Simulation summary

Cl solute at the Σ11 (113)/[1-10] symmetrical tilt grain boundary of bcc Mo, one solute per 0.99 nm² of boundary area | r²SCAN (remark: not checked against measurements) | solute segregation energy at the fracture surface, lowest-energy site of both surfaces, relative to a substitutional site in bulk Mo (negative means attraction to the surface): -6.69 eV